antipolar orthorhombic ZrO2, for T = 600 K / r²SCAN / frequency below which phonons contribute 50% of κ_L: 97 cm⁻¹ / frequency below which phonons contribute 90% of κ_L: 387 cm⁻¹
SrRuVO6 (space group P3) / r²SCAN / Sr root mean square displacement (1D RMSD) at 0 K: 0.043 Å / Ru root mean square displacement (1D RMSD) at 0 K: 0.034 Å / V root mean square displacement (1D RMSD) at 0 K: 0.041 Å / O root mean square displacement (1D RMSD) at 0 K: 0.059 Å
K3AuSe2 (space group R-3c) / r²SCAN+rVV10 / maximum phonon frequency: 252 cm⁻¹ / maximum ω_LO(Γ): 252 cm⁻¹ / average phonon frequency ⟨ω⟩: 109 cm⁻¹ / Debye temperature from the mean phonon frequency: 208 K / width of the largest phonon bandgap: 37 cm⁻¹ / E_ZPE: 20.2 meV per atom
BiScUO6 (space group P-31c) / r²SCAN / energy above the hull (EAH): 57 meV per atom / E_coh: 6.07 eV atom⁻¹ / theoretical density: 7.50 g/cm³ / energy of formation including the spin-orbit interaction: -2.837 eV atom⁻¹
KFe3(SeO4)2(OH)6 (space group R-3m) / r²SCAN+U and HSE06 / highest polar LO phonon frequency: 3594 cm⁻¹
Ga5P3Se2S (space group Pmm2) / r²SCAN / constant-volume specific heat capacity at 298 K: 0.389 J/g·K
Y2ZrO5 (space group Pnma), n-type carriers / HSE06+SOC / S at carrier concentration 1e+18 cm⁻³ and T = 600 K: -547 uV/K / S at carrier concentration 1e+19 cm⁻³ and T = 600 K: -350 uV/K / S at carrier concentration 1e+20 cm⁻³ and T = 600 K: -167 uV/K / S at carrier concentration 1e+21 cm⁻³ and T = 600 K: -46 uV/K
BaBS3 (space group P1) / r²SCAN and r²SCAN+rVV10 / ion-clamped dielectric constant: 4.43 / ionic part of the relative permittivity: 4.36 / refraction index: 2.11 / optical anisotropy Δn: 0.349 / sub-bandgap reflectance: 0.127 / clamped-ion polarisability: 16.0 Å³ per formula unit
CsZnPO4 (space group Pna21) / r²SCAN / largest purely electronic Pockels coefficient r_el: 0.64 pm/V
La3Si3Cl2 (space group C2/m) / r²SCAN+SOC (remark: The undoped crystal's own electrons and holes change the coefficient by 10 μV/K or more up to 10²¹ per cm³ at 300 K, up to 10²¹ at 600 K and up to 10²¹ at 900 K, and the second set's often at heavier doping and lower temperature too. Those values, of which some even have their sign reversed, hang on the overlap, and on giving electrons and holes the same relaxation time. r2SCAN can close a real gap. HSE06 gives these bands no gap) / S_undoped(300 K): -6 uV/K / S_undoped(600 K): -17 uV/K / S_undoped(900 K): -29 uV/K
NiAl2GeO6 (space group R3), for T = 300 K / r²SCAN+U / cubic-to-harmonic force ratio in percent at classical thermal displacements: 11 / percentage contribution of four-phonon processes to the scattering of heat-carrying phonons: 2 / coherence contribution to lattice thermal conductivity in percent: 2
Ca4SbAsO (space group I4mm), at 600 K / r²SCAN / lattice thermal conductivity along the a axis: 1.9 W m-1 K-1 / κ_L along b: 1.9 W m-1 K-1 / phonon thermal conductivity parallel to c: 1.4 W m-1 K-1